Calculated properties

We ran LDA on antipolar orthorhombic (Pbca) HfO2 with Y on 3.12% of the cation sites and P on 3.12% of the cation sites (stress-free, one quasi-random Hf30YPO64 cell) (remark: not checked against measurements) and found that its E − E_Pca2_1 is -1.8 meV per formula unit.